Calculated properties

HSE06 hybrid DFT run on La4Ba2Sb3O2 in I4/mmm (remark: doubtful: it includes the strain energy of another functional's geometry) finished: formation energy from the elements = -1.90 eV atom⁻¹
DFT (PBEsol) run on PbTl2CuN6O12 in Fmmm, neutral Cu on the Tl site (Cu_Tl), 44-atom cell finished: average outward relaxation of the first-neighbor shell around the defect = 0.046 Å, maximum host-atom displacement Δr_max = 0.538 Å